When monoclinic Li6Mn5O12 (C2) is calculated with DFT (r2SCAN), the magnetic moment per atom is 0.74 μB/atom.
We ran PBE+U on monoclinic Bi2Ni4O9 (P21) and found that its formation energy is -1.12 eV atom⁻¹.
When Ge4Te3Se (R3m) is calculated with DFT (PBEsol) (remark: doubtful: the gap is so narrow that the bands may be crossed or inverted), the calculated band gap Eg is 0.09 eV.
When rhombohedral NiCu5Al2 (R-3m) is calculated with DFT (PBEsol), the cell parameter a is 4.056 Å, the unit-cell parameter c is 19.92 Å, the mass density is 7.552 g cm⁻³, the average nearest-neighbor distance is 2.468 Å, the d_min(Ni–first shell) is 2.488 Å and the maximum distance from Ni to its first-shell neighbors is 2.500 Å.
When rhombohedral ordered Ga0.5In0.5As0.5Sb0.5 (R3m) is calculated with DFT (PBE), the mass density is 5.286 g cm⁻³, the average nearest-neighbor distance is 2.651 Å, the cell parameter a is 4.381 Å, the unit-cell parameter c is 21.61 Å and the avg. NN distance at the In site (4 neighbors) is 2.748 Å.
When rhombohedral AsSbSTe2 (R3m) is calculated with SevenNet-0+D3(BJ) (machine-learned potential), the volume is 26.8 A^3/atom.
When tetragonal ordered CdTe0.5S0.5 (P-4m2) is calculated with DFT (PBEsol), the volume is 29.0 A^3/atom.
We ran DFT (PBEsol) on tetragonal Sr2ZrRuO6 (P4/mmm) (remark: doubtful) and found that its average DOS within approximately ±0.2 eV of the Fermi level is 0.435 states/eV per atom and its max. atomic spin moment ms is 0.367 Bohr magnetons.
When orthorhombic Mg2TlAlBr8 (Cmmm) is calculated with PBE+D4, the electron effective mass is 0.50 m0.
We ran DFT (r2SCAN) on K4Cd2CS2 (P4/mmm) (at 1 GPa) and found that its volume is 25.8 A^3/atom.
We ran MACE-MPA-0 (machine-learned potential) on monoclinic Ta4Ru2N3 (C2/m) ((001) biaxial strain, ε = -0.75%) and found that its E_strain is 1.498 meV atom⁻¹ and its avg. in-plane stress (+ = tension) is -2.531 GPa.
Experiment gives GaN (2H, P63mc) at ambient pressure a band gap of 3.39 eV (direct). We ran DFT (PBEsol) on wurtzite GaN (P63mc) (at 16 GPa) and found that its calculated band gap Eg is 2.38 eV.
We ran PBE+D4 on InGaS2 (P-6m2) and found that its volume is 23.6 A^3/atom.
When CsRbAgSbCl6 (F-43m) is calculated with DFT (PBEsol), the volume is 29.2 A^3/atom.
We ran PBE+D3(BJ) on trigonal Mg4H2O5 (P-3m1) (+0.5% strain applied along the [1-100] axis) and found that its E_strain is 0.152 meV atom⁻¹ and its σ_uniaxial (tensile > 0) is 1.176 GPa.
When orthorhombic InGaNSb (Pmm2) is calculated with r²SCAN+D3(BJ), the average DOS within approximately ±0.2 eV of the Fermi level is 0.269 states/eV per atom and the average Fermi velocity is 7.984 10⁵ m/s.